formula & symmetry & case & method & result \\
\hline
monoclinic Ca₄Hf₃Ta₂N₁₀ & C2/m & - & r²SCAN & shear modulus of elasticity 123 GPa; E 299 GPa \\
rhombohedral Hf₈In₄N₅(0001) & R-3m & - & r²SCAN & molecular H₂O adsorption energy (DFT, r2SCAN) -0.26 eV \\
hexagonal Sr₂Y₃Pd₉P₇(10-10) & P-6 & - & r²SCAN+rVV10 & surface energy 1.38 J/m² \\
monoclinic Na₂Ge₂O₅ & P2₁/c & - & HSE06 & net spin moment 0.00 μB/atom \\
trigonal Li₆UZr₂N₆ & P-31m & - & r²SCAN & mass density 5.70 g/cm^3; ΔE vs. competing phases 21 meV atom⁻¹; atomization energy per atom 4.90 eV/atom \\
rhombohedral TlAsO₃ & R-3 & - & r²SCAN+rVV10 & V/N 15.6 Å³ per atom \\
triclinic CsC₈Te & P-1 & - & r²SCAN & ΔEf -0.17 eV/atom \\
tetragonal HfPO₃N & P4₁ & - & r²SCAN & net spin moment 0.00 μB/atom \\
Ta2Co2GeSi & P21/m & (11-2) surface, no spin & r²SCAN & electron work function 4.64 eV \\
Sr10Al4Si6O & Immm & (001) surface & RPBE & E_ads(C) from RPBE 2.62 eV \\
rhombohedral Ba₃SiO & R-3c & - & r²SCAN+rVV10 & net spin moment 0.00 μB/atom \\
SnGe & F-43m & - & r²SCAN & bulk elastic modulus 54 GPa \\
monoclinic MgZrTa₂O₈ & C2/c & - & r²SCAN & V/N 11.5 Å³ per atom \\
La3Au3Sb4 & I-43d & - & r²SCAN & shear modulus of elasticity 40 GPa; E 102 GPa \\
trigonal SrVTeO₆ & P312 & - & HSE06 & calculated band gap 3.00 eV \\
Mo2GaB2 & Pmmn & (001) surface & r²SCAN & electron work function 3.99 eV \\